[HSE06 ΔSCF on r2SCAN+rVV10 geometries] dehydrated amorphous SiO2 surface exposing strained silicon atoms and bearing 1.4 free OH groups per square nanometer, Hf atom (bonded to 4 I, and to O of the surface) of intact adsorbed HfI4, coverage 0.69 per nm² (remark: its lab check passed, but had no case like this; one small patch, and a learned potential made the glass; the surface is metastable, as it has a lower form; its calibration, in a metal, may not carry over; at best metastable, as a reacted form is lower; less sure for a transition metal in a compound): core-level Hf 4f7/2 binding energy (from the vacuum level of the adsorbate-free surface, calibrated to one measured line) = 22.84 eV
[r2SCAN on HSE06 geometries] cubic In2O3, S-for-O substitution, charge +3, spin 1/2, about C1 symmetry (remark: this charge is never the stable one): net spin on all the In atoms = 0.01 electrons, net spin on all the O atoms = 0.60 electrons, net spin on all the S atoms = 0.39 electrons
[LAK on r2SCAN geometries] low-density a-InGaZnO4 model with ρ = 5.53 g·cm⁻³, In atom (neighbours O at 2.13, 2.13, 2.17, 2.19, 2.24 and 2.25 Å; nearest metal Ga at 3.10 Å; 5.23 Å from the defect) at an O vacancy (charge +1; the missing O was bonded to 1 In, 1 Ga and 1 Zn; nearest metals In at 2.3 Å, Zn at 2.3 Å, Ga at 2.6 Å, Zn at 3.2 Å and Zn at 3.4 Å) (remark: a learned potential made the glass; it may ionize in a larger cell): net s spin on the atom (in its PAW sphere) = 0.003 electrons, net p spin on the atom (in its PAW sphere) = 0.000 electrons, net d spin on the atom (in its PAW sphere) = 0.000 electrons
[LAK on r2SCAN geometries] amorphous In-Ga-Zn oxide (In:Ga:Zn = 1:1:2), In atom (neighbours O at 2.13, 2.16, 2.18, 2.18 and 2.23 Å; nearest metal Zn at 2.92 Å; 2.5 Å from the defect) at an O vacancy (charge +1; the missing O was bonded to 2 In and 2 Zn; nearest metals In at 2.0 Å, Zn at 2.0 Å, In at 2.5 Å, Zn at 2.6 Å and Zn at 3.5 Å) (remark: not checked against measurements; a learned potential made the glass; the isotropic part lacks core polarization; this form is never the stable one in HSE06): isotropic ¹¹⁵In hyperfine coupling = -30.7 MHz, principal ¹¹⁵In hyperfine value (smallest in size) = -29.4 MHz, principal ¹¹⁵In hyperfine value (middle in size) = -31.0 MHz, principal ¹¹⁵In hyperfine value (largest in size) = -31.8 MHz
[DFT-PBEsol] Sn-alloyed polar Pca2₁ Hf0.5Zr0.5O2 with Sn on 6.25% of cation sites, (111) film at 0% biaxial strain, one quasi-random Hf15Zr15Sn2O64 cell, single domain, axis 1 the long one and 3 along the polarization as counted from fluorite (remark: not checked against measurements): piezoelectric constant e33 = -1.71 C/m², piezoelectric constant e31 = -2.05 C/m², piezoelectric constant e32 = -1.73 C/m², piezoelectric constant e15 = -0.32 C/m², piezoelectric constant e24 = 0.63 C/m²
[r2SCAN+rVV10] SiPh(OMe)3 adsorbed on Si(100)-(2×1), with one H on each dimer atom, coverage 0.42 per nm², intact: net Bader charge on the adsorbate = -0.01 e, vacuum level shift on adsorption = -0.26 eV
[r2SCAN-D4//ωB97X-D3(BJ)] C2F3⁻ formation by electron attachment to gas-phase C2F3Br with loss of a neutral bromine atom, parent molecule: bromotrifluoroethylene (remark: not checked against measurements): thermochemical threshold energy at 0 K = 1.30 eV
[PBEsol on HSE06 geometries] monoclinic HfO2 (P2_1/c), H–C defect pair (H_i–C_O), charge 0, spin 1/2, on the O site with 3 Hf at a mean 2.08 Å, about C1 symmetry, nucleus: O with 4 Hf at 2.15 to 2.26 Å, 2.86 Å from the atom with the most spin (remark: this charge is never the stable one): isotropic ¹⁷O hyperfine coupling a = -11.6 MHz, axial ¹⁷O hyperfine coupling b (A∥ = a + 2b) = -5.01 MHz, quadrupole coupling eQVzz/h of ¹⁷O = -0.67 MHz, net spin on the atom (in its Voronoi cell) = 0.037 electrons
[rev-vdW-DF2] hydroxylated α-Al2O3(0001), with 15.3 bridging OH per nm², ordered monolayer of the silanetriol C6H8O3Si (O-H* + R-Si(OH)3 → O-Si(OH)2R* + H2O, R = phenyl), 5.11 molecules per nm², 2 per cell (remark: this kind of calculation missed its lab check; such changes were mostly too negative; the silanes aren't cross-linked): change in work function on coating (the step in the vacuum level, with no band bending) = 1.14 eV
[DFT-r2SCAN] monoclinic Ga2O3, diffusion of interstitial Sb, path: the lowest for long-range travel along one line, charge +3 (remark: a rival form or path lies close; not checked against measurements): lowest principal value of the saddle's elastic dipole less the ground state's orientation average (positive if it expands the crystal) = -2.6 eV, middle principal value of the saddle's elastic dipole less the ground state's orientation average (positive if it expands the crystal) = 10.1 eV, highest principal value of the saddle's elastic dipole less the ground state's orientation average (positive if it expands the crystal) = 19.7 eV
[CCSD(T)//ωB97X-D3(BJ)] dissociative attachment process e + WOI2 → O⁻ + WI2 in the gas phase (remark: not checked against measurements; some of this molecule's thresholds have a large triples correction): thermochemical threshold energy at 0 K = 6.29 eV
[PBE0-D3(BJ)//ωB97X-D3(BJ)] gas-phase dissociative electron attachment e⁻ + SbH2(SMe) → SbH(SMe)⁻ + H (remark: not checked against measurements): thermochemical threshold energy at 0 K = 1.12 eV
[HSE06 on r2SCAN geometries (VASP)] hexagonal SiC (P6_3mc), Pb on Si's site at the triple Shockley stacking fault (5,3) on (0001), 4H polytype, Zhdanov numbers counted towards the Si face, charge 0 (remark: not checked against measurements): segregation energy (on the site nearest the fault plane, negative if bound, from the bulk's hexagonal site) = 0.048 eV, segregation energy (on the lowest site near the fault, negative if bound, from the bulk's hexagonal site) = -0.005 eV
[scalar-relativistic Hartree-Fock] free pair of neutral aluminum and lead atoms, lowest electronic state found, relative to the separate atoms (remark: not checked against measurements): interaction energy (0.6 Å apart) = 897.0 eV, interaction energy (0.7 Å apart) = 543.9 eV, interaction energy (0.8 Å apart) = 343.3 eV, interaction energy (0.9 Å apart) = 217.0 eV
[HISS] peroxy linkage formed by self-trapped holes (charge state +2) in an amorphous oxide of In and Zn in the atomic ratio 1:2, on atoms within a few Å of an O site at the top of the valence band, originally bonded to Zn at 1.99 Å, In at 2.12 Å, In at 2.41 Å, Zn at 2.49 Å, Fermi level at the conduction band minimum, against the perfect film (remark: a learned potential made the glass; not checked against measurements, and a related check on crystals missed; one site in one model): formation energy (charge +2) = 3.57 eV
[B3LYP-D4/C-PCM] oxidation of the Si-Ge bond in the SiGe cluster model SiH2(OH)-GeH3 by aqueous peracetic acid, 3 further explicit waters, etchant at 1 mol/L, multistep oxidation (remark: this method missed its lab check; ωB97M-V's barriers for Ge and SiGe are far above those from measured etch rates): Gibbs energy rise at 25 °C (between the two points that set ωB97M-V's barrier) = 63.6 kJ/mol
[HSE06 on r2SCAN geometries] amorphous In-Zn-O with In:Zn = 1:1, O atom (bonded to 2 In and 2 Zn at 2.02 to 2.20 Å) (the higher in coupling of 2 such), defect-free, quenched sample 1 (remark: such values missed their lab check; a learned potential made the glass): quadrupole coupling C_Q of ¹⁷O = -2.30 MHz
[r2SCAN-D4//ωB97X-D3(BJ)] GaF(NH2)⁻ formation by electron attachment to gas-phase GaF2(NH2) with loss of a neutral fluorine atom (remark: not checked against measurements): thermochemical threshold energy at 0 K = 3.34 eV
[DFT (LDA)] wurtzite GaN containing 33.3 at.% lutetium relative to total cations, (0001) film at +1% biaxial strain, one quasi-random Ga32Lu16N48 cell (remark: the same calculation in r2SCAN+rVV10 missed its lab check): optical permittivity perpendicular to c = 6.28, optical permittivity along c = 6.43
[PBEsol + non-self-consistent spin-orbit coupling on rescaled r2SCAN geometries] tetragonal Mo2N (I4_1/amd), free-standing 0.59 nm diameter [001] nanowire, 18 atoms per repeat, as Mo12N6, 300 K, current along the wire (remark: not checked against measurements): ballistic conductance (Fermi level shifted by -0.2 eV) = 1.97 G₀, ballistic conductance (Fermi level shifted by -0.1 eV) = 1.47 G₀, ballistic conductance (Fermi level shifted by +0.1 eV) = 0.883 G₀, ballistic conductance (Fermi level shifted by +0.2 eV) = 1.67 G₀
[r2SCAN + Landauer transport] L10 TiAl(101) / 4 atomic planes of hcp Ru(0001) / L10 TiAl(101) junction, listed from the bottom up, matched at 2:4:2 surface cells, strained by up to 2.7%, close-packed rows parallel, the two leads aligned (remark: this method missed its lab check on sharp joins of pure metals; an idealized interface; may not be converged; its magnetic state is unsure): specific resistance of one spin channel alone (spin up) = 3.44 fΩ m², specific resistance of one spin channel alone (spin down) = 3.71 fΩ m²
[DFT-r2SCAN] anatase TiO2 (I41/amd), Mn on Ti's site, in its lowest form at each charge (remark: the supercell may bias an open shell's anisotropy; not checked against measurements): lowest principal value of the elastic dipole (positive if it expands the crystal) (charge -1, Fermi level at the valence band top) = -1.7 eV, middle principal value of the elastic dipole (positive if it expands the crystal) (charge -1, Fermi level at the valence band top) = 4.9 eV, highest principal value of the elastic dipole (positive if it expands the crystal) (charge -1, Fermi level at the valence band top) = 4.9 eV
[transition-state theory on optB88-vdW//r2SCAN+rVV10] W (110), bare, MoO2Cl2 adsorbed on a full inhibitor layer of dichlorodimethylsilane (bound by SiMe2Cl2 → SiC2H6* + 2 Cl*; 2.0 per nm²), less one molecule per cell,, 1.48 nm² cell (remark: not checked against measurements; with estimated vibrations): Arrhenius activation energy of molecular desorption (400 °C) = 4.27 eV, log10 of the rate constant of molecular desorption in s⁻¹ (250 °C) = -23.1, log10 of the rate constant of molecular desorption in s⁻¹ (400 °C) = -13.9, log10 of the rate constant of molecular desorption in s⁻¹ (550 °C) = -8.1
[DFT-r2SCAN] wurtzite GaN (P6_3mc), Hg-for-Ga substitution, in its lowest form at each charge (remark: not checked against measurements): lowest principal value of the elastic dipole (positive if it expands the crystal) (charge +1, Fermi level at the valence band top) = 10.5 eV, middle principal value of the elastic dipole (positive if it expands the crystal) (charge +1, Fermi level at the valence band top) = 10.5 eV, highest principal value of the elastic dipole (positive if it expands the crystal) (charge +1, Fermi level at the valence band top) = 14.9 eV